Computed values

formula; symmetry; system; method; remark; result
wurtzite AlN; P63mc; Sc on Al's site next to interstitial N, charge 0, spin 1/2, about Cs symmetry, nucleus: N with 4 Al at 1.87 to 1.90 Å, 2.74 Å from the atom with the most spin, mean of 2 alike; PBEsol on HSE06 geometries; the sign means little, as η is near 1; CQ(¹⁴N) 0.25 MHz
wurtzite gallium(III) nitride; -; Rh interstitial defect (Rhᵢ), charge +1, spin 1, about C3v symmetry, nucleus: N with 4 Ga at 1.94 to 2.05 Å and 1 Rh at 2.42 Å, 2.42 Å from the atom with the most spin, mean of 3 alike; r2SCAN on HSE06 geometries; -; "CQ(¹⁴N) -0.57 MHz; net spin within the atom's Voronoi cell 0.095 electrons"
cubic boron nitride; -; Si-vacancy pair (Si_B–V_N), charge 0, spin 1, about C3v symmetry, nucleus: N with 4 B at 1.54 to 1.57 Å, 2.8 Å from the atom with the most spin, mean of 6 alike; PBEsol on HSE06 geometries; the sign means little, as η is near 1; CQ(¹⁴N) 0.20 MHz
α-germanium; -; N-vacancy pair (N_Ge–V_Ge), at the measured lattice, charge 0, spin 1/2, about Cs symmetry, nucleus: N with 3 Ge at 1.94 to 1.95 Å, part of the defect, 4.35 Å from the atom with the most spin; r2SCAN on HSE06 geometries; "probably depends on the cell's size; sensitive to the k-mesh"; "CQ(¹⁴N) -4.31 MHz; net spin within the atom's Voronoi cell 0.004 electrons"